HSE06+rVV10 on r2SCAN+rVV10 geometries gives single Cu atom on suspended h-BN monolayer with a tetravacancy centred on one N whose 6 edge atoms are each terminated by one H (where it lands, in a periodic sheet of 74 atoms) a highest filled level relative to the vacuum (on the atom's side) of -4.45 eV and a lowest empty level relative to the vacuum (on the atom's side) of -2.60 eV. HSE06+rVV10 on r2SCAN+rVV10 geometries predicts that isolated Fe atom on suspended pristine single-layer h-BN (where it lands, in a periodic sheet of 72 atoms) has a highest filled level relative to the vacuum (on the atom's side) of -4.34 eV and a lowest empty level relative to the vacuum (on the atom's side) of -1.95 eV. r2SCAN+rVV10 predicts that single Na atom on freestanding pristine hexagonal bilayer SiO$_{2}$ (where it lands, in a periodic sheet of 84 atoms) has a highest filled level relative to the vacuum (on the atom's side) of -2.51 eV and a lowest empty level relative to the vacuum (on the atom's side) of -2.27 eV. r2SCAN+rVV10 gives one Mn atom on a free-standing trigonal-prismatic (1H) MoTe$_{2}$ monolayer missing one Te atom from its upper face (where it lands from above, in a periodic sheet of 62 atoms) a highest filled level relative to the vacuum (on the atom's side) of -4.97 eV and a lowest empty level relative to the vacuum (on the atom's side) of -3.96 eV. r2SCAN+rVV10 predicts that one Pt atom on free-standing monolayer h-BN with a single B vacancy, at 4% biaxial tension (where it lands, in a periodic sheet of 71 atoms) has a highest filled level relative to the vacuum (on the atom's side) of -4.52 eV and a lowest empty level relative to the vacuum (on the atom's side) of -3.99 eV. r2SCAN+rVV10 gives one Ni adatom on freestanding perfect h-BN monolayer with the in-plane lattice expanded by 4% biaxially (where it lands, in a periodic sheet of 72 atoms) a highest filled level relative to the vacuum (on the atom's side) of -4.32 eV and a lowest empty level relative to the vacuum (on the atom's side) of -2.64 eV. r2SCAN+rVV10 gives Ti single atom on divacancy-defective freestanding h-BN monolayer (where it lands, in a periodic sheet of 70 atoms) a highest filled level relative to the vacuum (on the atom's side) of -3.78 eV and a lowest empty level relative to the vacuum (on the atom's side) of -2.61 eV. r2SCAN+rVV10 gives single Pd adatom on a free-standing pristine 1T-HfS$_{2}$ monolayer (where it lands, in a periodic sheet of 48 atoms) a highest filled level relative to the vacuum (on the atom's side) of -6.26 eV and a lowest empty level relative to the vacuum (on the atom's side) of -4.90 eV. r2SCAN+rVV10 predicts that single Ir adatom on a free-standing pristine 1T-HfSe$_{2}$ monolayer (where it lands, in a periodic sheet of 48 atoms) has a highest filled level relative to the vacuum (on the atom's side) of -5.52 eV and a lowest empty level relative to the vacuum (on the atom's side) of -5.18 eV. HSE06+rVV10 on r2SCAN+rVV10 geometries predicts that one Rh atom on free-standing monolayer 1H-WS2 with a vacancy of one W and all its six S neighbours (where it lands, in a periodic sheet of 74 atoms) has a highest filled level relative to the vacuum (on the atom's side) of -5.98 eV and a lowest empty level relative to the vacuum (on the atom's side) of -5.34 eV. HSE06+rVV10 on r2SCAN+rVV10 geometries predicts that single Co adatom on a free-standing pristine 1T-PtS$_{2}$ monolayer (where it lands, in a periodic sheet of 48 atoms) (remark: the spin state depends on the k-mesh) has a highest filled level relative to the vacuum (on the atom's side) of -4.77 eV and a lowest empty level relative to the vacuum (on the atom's side) of -4.32 eV. HSE06+rVV10 on r2SCAN+rVV10 geometries predicts that Ir single atom + V_S(top) in free-standing 1T-ZrS$_{2}$ monolayer (where it lands from above, in a periodic sheet of 47 atoms) has a highest filled level relative to the vacuum (on the atom's side) of -6.93 eV and a lowest empty level relative to the vacuum (on the atom's side) of -5.27 eV. HSE06+rVV10 on r2SCAN+rVV10 geometries predicts that one Au atom on free-standing monolayer h-BN with a single B vacancy whose 3 rim atoms are replaced by O (where it lands, in a periodic sheet of 71 atoms) has a highest filled level relative to the vacuum (on the atom's side) of -5.33 eV and a lowest empty level relative to the vacuum (on the atom's side) of -3.47 eV. HSE06+rVV10 on r2SCAN+rVV10 geometries gives Ni adatom on a free-standing 1T-ZrS$_{2}$ monolayer with a nearest-neighbour S divacancy across the layer, one vacancy in the top and one in the bottom face (where it lands, in a periodic sheet of 46 atoms) (remark: the spin state depends on the k-mesh) a highest filled level relative to the vacuum (on the atom's side) of -5.30 eV and a lowest empty level relative to the vacuum (on the atom's side) of -4.99 eV. HSE06+rVV10 on r2SCAN+rVV10 geometries predicts that a single Al atom adsorbed on a free-standing 1H-MoS$_{2}$ monolayer containing one substitutional Nb at one Mo site (where it lands, in a periodic sheet of 81 atoms) has a highest filled level relative to the vacuum (on the atom's side) of -6.14 eV and a lowest empty level relative to the vacuum (on the atom's side) of -4.10 eV. HSE06+rVV10 on r2SCAN+rVV10 geometries predicts that one Li adatom on free-standing monolayer 1T-PtSe$_{2}$ with one Pt vacancy (where it lands from above, in a periodic sheet of 47 atoms) has a highest filled level relative to the vacuum (on the atom's side) of -5.04 eV and a lowest empty level relative to the vacuum (on the atom's side) of -4.17 eV. HSE06+rVV10 on r2SCAN+rVV10 geometries predicts that free-standing monolayer 1T-PtS2 with two S vacancies, one in each face and as close as they can be (in a periodic sheet of 46 atoms) has a highest filled level relative to the vacuum of -6.33 eV and a lowest empty level relative to the vacuum of -5.17 eV. HSE06+rVV10 on r2SCAN+rVV10 geometries gives Au single atom + V_Se(top) in free-standing 1T-HfSe$_{2}$ monolayer (where it lands from above, in a periodic sheet of 47 atoms) (remark: the spin state depends on the k-mesh) a highest filled level relative to the vacuum (on the atom's side) of -5.00 eV and a lowest empty level relative to the vacuum (on the atom's side) of -4.71 eV. HSE06+rVV10 on r2SCAN+rVV10 geometries predicts that free-standing h-BN monolayer with one hexagonal ring removed and its 6 rim atoms each terminated with one H, plus one Cr adatom (where it lands, in a periodic sheet of 72 atoms) has a highest filled level relative to the vacuum (on the atom's side) of -4.27 eV and a lowest empty level relative to the vacuum (on the atom's side) of -1.87 eV. r2SCAN+rVV10 predicts that one Cu atom on defective free-standing monolayer 1H-MoS$_{2}$ (a single V_S in the upper face) under 6% biaxial tension (where it lands from above, in a periodic sheet of 80 atoms) has a highest filled level relative to the vacuum (on the atom's side) of -5.67 eV and a lowest empty level relative to the vacuum (on the atom's side) of -5.32 eV. r2SCAN+rVV10 predicts that one Nb atom on a free-standing trigonal-prismatic (1H) MoS$_{2}$ monolayer missing one S atom from its upper face (where it lands from above, in a periodic sheet of 80 atoms) has a highest filled level relative to the vacuum (on the atom's side) of -4.96 eV and a lowest empty level relative to the vacuum (on the atom's side) of -4.16 eV. HSE06+rVV10 on r2SCAN+rVV10 geometries predicts that lone sodium atom on a free-standing one-layer InSe membrane with one missing Se atom in the top face (where it lands from above, in a periodic sheet of 63 atoms) has a highest filled level relative to the vacuum (on the atom's side) of -4.33 eV and a lowest empty level relative to the vacuum (on the atom's side) of -3.65 eV. r2SCAN+rVV10 predicts that one Li atom on free-standing monolayer 1H-MoTe2 with two Te vacancies, one in each face and as close as they can be (where it lands, in a periodic sheet of 61 atoms) has a highest filled level relative to the vacuum (on the atom's side) of -4.46 eV and a lowest empty level relative to the vacuum (on the atom's side) of -3.86 eV. HSE06+rVV10 on r2SCAN+rVV10 geometries gives one Zn atom on a freestanding ML h-BN membrane with a single B-site vacancy (V_B) (where it lands, in a periodic sheet of 71 atoms) a highest filled level relative to the vacuum (on the atom's side) of -6.13 eV and a lowest empty level relative to the vacuum (on the atom's side) of -5.25 eV.